{"compound": "SiCl3CH3 adsorbed on Si-terminated C54-TiSi2(111)", "method": "r2SCAN+rVV10//rev-vdW-DF2", "remark": "the same calculation in rev-vdW-DF2 missed its lab check", "E_ad (negative = bound) [eV]": -0.40, "formation energy referenced to gas-phase CH4, SiH4, HCl and H2 [eV]": -2.89}
{"compound": "cyclo[CH(SiH3)CHCHCHCH] adsorbed on Si-terminated tetragonal MoSi2(112)", "method": "RPBE//rev-vdW-DF2", "remark": "the same calculation in rev-vdW-DF2 missed its lab check", "E_ad (negative = bound) [eV]": -0.61, "formation energy w.r.t. SiH4(g) + CH4(g) + H2(g) [eV]": 6.07}
{"compound": "SiCl3CH3 adsorbate on Mo3Si(110), Si-terminated", "method": "RPBE//rev-vdW-DF2", "remark": "the same calculation in rev-vdW-DF2 missed its lab check", "E_ad (negative = bound) [eV]": 0.32, "formation energy referenced to gas-phase CH4, SiH4, HCl and H2 [eV]": -1.64}
{"compound": "BCl3 on pristine hexagonal wurtzite ZnO(10-10)", "system": "intact molecule, surface coverage 0.75 nm^-2", "method": "rev-vdW-DF2//r2SCAN+rVV10", "remark": "not checked against measurements; at best metastable, as a reacted form is lower in r2SCAN+rVV10", "energy of adsorption, negative when adsorption is favorable [eV]": -2.30}